- HfSi2N4 (R3m), -2% biaxial strain in the (11-20) plane: HSE06@PBE theoretical smallest valence-to-conduction band gap at the same k-point 3.563 eV
- ordered PbS0.5Se0.5 (No. 166): PET-OMat-S (machine-learned potential) VRH shear modulus G 24.33 GPa, Hill-averaged Young's modulus 62.45 GPa, C11 79.25 GPa, C12 27.02 GPa, C13 38.20 GPa, C33 66.77 GPa